According to HSE06, Ni substituting for Au in LaAu2ZnAl2 (C2/m) (1 in 8) has a density of states within about 0.4 eV of the Fermi energy of 0.425 states/eV per atom.
At the N12 level, substitutional Zn on the Pd site in CoPdNi<sub>2</sub> (#187) (1 out of 9) shows a density of states within about 0.4 eV of the Fermi energy of 1.281 states/eV per atom, a spin polarization near the Fermi level of -67.16 % and a maximum local spin moment of 1.735 Bohr magnetons.